r²SCAN+rVV10 gives an AlAs7(100) slab [P2_13] an ionization potential of 5.05 eV.
r²SCAN gives NbO6TiV [C2/m] a lowest optical vibration at Γ of 112 cm⁻¹.
rev-vdW-DF2 predicts that Mo6O20Zr [C2] has a volume of 14.4 Å³/atom.
r²SCAN predicts that Cu2HgTiTe4 [P-42m] has a bulk modulus of 27 GPa.